Computed values

According to r²SCAN+rVV10, rhombohedral francium bismuth bromide (FrBiBr<sub>6</sub>) (space group R-3, #148) ((11-20) in-plane biaxial strain of +2.25%) has a strain energy of 2.808 meV/atom and a direction-averaged in-plane stress σ<sub>ip</sub> (positive for tension) of 0.525 GPa.
According to r²SCAN+rVV10, AtCl3 (space group Cmc21) (+5.4% shear strain between [100] and [001]) has a strain energy of 1.367 meV/atom and a σ<sub>shear</sub> of 0.263 GPa.
According to MACE-MPA-0 (machine-learned potential), tetragonal iron hafnium silicide (Fe<sub>4</sub>HfSi<sub>3</sub>) (space group P4/mmm, #123) ((001) in-plane biaxial strain of -2%) has a strain energy of 11.27 meV/atom and a direction-averaged in-plane stress σ<sub>ip</sub> (positive for tension) of -7.692 GPa.
At the r²SCAN+SOC level, Cu2HgSnS4 (space group I-42m) (+0.75% biaxial strain in the (001) plane) shows a strain energy of 0.532 meV/atom and a direction-averaged in-plane stress σ<sub>ip</sub> (positive for tension) of 0.531 GPa.
According to DFT-PBEsol, pyrite-type SiN<sub>2</sub> (uniaxially strained by -2% along [111]) has a strain energy of 7.729 meV/atom and an applied uniaxial stress (σ > 0 for tension) of -17.07 GPa.
At the MACE-MPA-0 (machine-learned potential) level, rhombohedral zinc lead fluoride (ZnPbF<sub>6</sub>) (space group R-3, #148) (uniaxially strained by +2% along [1-100]) shows a strain energy of 0.938 meV/atom and an applied uniaxial stress (σ > 0 for tension) of 0.991 GPa.
According to r²SCAN+D3(BJ), triclinic Te<sub>2</sub>O<sub>3</sub>F<sub>2</sub> (space group P-1, #2) ((001) in-plane biaxial strain of +2%) has a strain energy of 2.407 meV/atom and a direction-averaged in-plane stress σ<sub>ip</sub> (positive for tension) of 1.265 GPa.
At the PET-MAD-S 1.6 (machine-learned potential) level, orthorhombic ordered Ga<sub>0.5</sub>Al<sub>0.5</sub>P<sub>0.5</sub>Sb<sub>0.5</sub> (space group Pmm2, #25) (+3% biaxial strain parallel to (010), zero out-of-plane strain) shows a strain energy of 19.06 meV/atom and a direction-averaged in-plane stress σ<sub>ip</sub> (positive for tension) of 3.916 GPa.
At the rev-vdW-DF2 level, 1T-HfSe<sub>2</sub> (space group P-3m1, #164) (+5.4% shear deformation between [1-100] and [11-20]) shows a strain energy of 10.81 meV/atom and a σ<sub>shear</sub> of 2.560 GPa.
At the DFT-PBEsol level, chalcopyrite ZnGeSb2 (space group I-42d) (-3% biaxial strain in the (001) plane) shows a strain energy of 13.16 meV/atom and a direction-averaged in-plane stress σ<sub>ip</sub> (positive for tension) of -2.619 GPa.
According to PET-OMat-S (machine-learned potential), Ge5SiN8 (space group F-43m) (+1.5% biaxial strain in the (111) plane, other dimensions held) has a strain energy of 7.851 meV/atom and a direction-averaged in-plane stress σ<sub>ip</sub> (positive for tension) of 8.220 GPa.
At the DFT-PBEsol level, chalcopyrite MgSiP<sub>2</sub> (uniaxially strained by -1.5% along [001]) shows a strain energy of 0.430 meV/atom and an applied uniaxial stress (σ > 0 for tension) of -0.426 GPa.
According to DFT-HSE06, In5NP2As2 (space group R3m) (-2.4% biaxial strain in the (0001) plane, other dimensions held) has a strain energy of 15.17 meV/atom and a direction-averaged in-plane stress σ<sub>ip</sub> (positive for tension) of -4.310 GPa.
According to vdW-DF-cx, β-Ga2O3 (space group C2/m) (+1.5% biaxial strain in the (010) plane) has a strain energy of 4.880 meV/atom and a direction-averaged in-plane stress σ<sub>ip</sub> (positive for tension) of 4.726 GPa.
According to PET-OMat-S (machine-learned potential), Ti2In (space group Cmcm) (-2.25% biaxial strain in the (001) plane, other dimensions held) has a strain energy of 14.88 meV/atom and a direction-averaged in-plane stress σ<sub>ip</sub> (positive for tension) of -6.068 GPa.
At the vdW-DF2 level, Ga2AlInAs3Sb (space group Cm) (+2% biaxial strain in the (100) plane, other dimensions held) shows a strain energy of 7.139 meV/atom and a direction-averaged in-plane stress σ<sub>ip</sub> (positive for tension) of 1.924 GPa.
According to r²SCAN+D4+SOC, tetragonal RbMgH<sub>2</sub>F (space group P4/mmm, #123) (uniaxially strained by +0.75% along [110]) has a strain energy of 0.208 meV/atom and an applied uniaxial stress (σ > 0 for tension) of 0.652 GPa.
At the BEEF-vdW level, rock-salt GaN (space group Fm-3m) (+1% uniaxial strain along [001]) shows a strain energy of 0.573 meV/atom and an applied uniaxial stress (σ > 0 for tension) of 1.944 GPa.
At the r²SCAN+D4 level, rhombohedral ordered AlAs<sub>0.4</sub>P<sub>0.6</sub> (space group R3m, #160) (+1.5% biaxial strain parallel to (0001), zero out-of-plane strain) shows a strain energy of 6.195 meV/atom and a direction-averaged in-plane stress σ<sub>ip</sub> (positive for tension) of 3.014 GPa.
At the DFT-PBEsol level, CuAu-type CuInS<sub>2</sub> ((100) in-plane biaxial strain of +2%) shows a strain energy of 6.588 meV/atom and a direction-averaged in-plane stress σ<sub>ip</sub> (positive for tension) of 2.527 GPa.
According to PET-OMat-S (machine-learned potential), Pd (+1.6% biaxial strain parallel to (110), zero out-of-plane strain) has a strain energy of 8.252 meV/atom and a direction-averaged in-plane stress σ<sub>ip</sub> (positive for tension) of 5.160 GPa.
At the PET-OMat-S+D3(BJ) (machine-learned potential) level, trigonal Ba<sub>3</sub>HfZrTiO<sub>9</sub> (space group P3m1, #156) ((0001) in-plane biaxial strain of +2%) shows a strain energy of 11.22 meV/atom and a direction-averaged in-plane stress σ<sub>ip</sub> (positive for tension) of 6.202 GPa.
At the DFT-PBEsol level, Be2SSe (space group I-42d) (-0.8% uniaxial strain along [100]) shows a strain energy of 0.357 meV/atom and an applied uniaxial stress (σ > 0 for tension) of -0.871 GPa.
According to DFT (LDA), tetragonal ordered Zr<sub>0.5</sub>Ti<sub>0.5</sub>PtSi (space group P-4m2, #115) (-4.5% biaxial strain parallel to (001), zero out-of-plane strain) has a strain energy of 98.98 meV/atom and a direction-averaged in-plane stress σ<sub>ip</sub> (positive for tension) of -22.18 GPa.